DFT results

formula, space group, theory, remark, ΔE_f [eV atom⁻¹], expt.
Cu4SrAs2, "R-3m, no. 166", TM, -, -0.38, -
WNb3S8, "R-3m, no. 166", SevenNet-0 (machine-learned potential), doubtful: it includes the strain energy of another functional's geometry, -0.93, -
LiPS, "P2_1/m, no. 11", RPA@r2SCAN, -, -0.80, -
Te3SeO8, "Ama2, no. 40", r2SCAN+D4, -, -0.98, -
TaV3Ge2C2, P3m1, OFR2, -, -0.54, -
D022 tantalum trialuminide, "I4/mmm, no. 139", RPA@r2SCAN, -, -0.35, "formation enthalpy -95.3 kJ/mol, or -0.247 eV/atom (298 K, Knudsen effusion mass spectrometry)"
HgPb3STe3, "Pm, no. 6", r2SCAN-L, -, -0.35, -
Sr2CuGa, R3m, DFT (LDA), doubtful: it includes the strain energy of another functional's geometry, -0.23, -